Computed values

We ran HSE06 on tetragonal Co₄Si (I4/m, No. 87) (-0.5% uniaxial strain along [001]) and found that its density of states within about 0.2 eV of the Fermi level is 0.230 states/eV per atom, its spin polarisation near the Fermi level is 15.97 %, its largest spin moment on one atom is 1.826 μB, its energy relative to the unstrained cell is 0.164 meV/atom and its uniaxial stress, positive in tension is -0.520 GPa.

When SrCd3S4 (P4/mmm) (on the lattice of SrCa3S4) is calculated with HSE06, the calculated smallest direct gap is 1.349 eV.